DFT results

Rb4CdBr6 [R-3c], Cs substituting for Rb (6-fold site), 1 in 16 by r2SCAN => calculated largest gap near E$_{F}$ 3.851 eV, calculated HOMO-LUMO gap 3.851 eV
ScOsGe [P-62m], neutral H interstitial, 27-atom cell by HSE06 => density of states within about 0.4 eV of the Fermi energy 0.204 states/eV per atom
Fe$_{2}$Co$_{3}$Pt$_{2}$ [C2/m] by PBEsol+DMFT => largest screened d-shell local moment in the paramagnetic phase 2.103 μ_B, maximum short-time (τ = 0) d-shell moment 2.546 μ_B
MgZn$_{5}$S$_{5}$Se [Cm] by HSE06 => length of lattice vector a 16.99 Å, cell parameter along the b axis 3.896 Å, lattice parameter c 7.788 Å